First-principles data

crystal, symmetry, system, method, result
H₂ScBr₅, P1, -, rVV10, shear modulus (Hill average) 10.17 GPa; Young's modulus (Hill average) 24.64 GPa; Poisson's ratio (Hill average) 0.212
FeIr2Rh, I-4m2, at 2 GPa, mBEEF, volume 13 Å³ per atom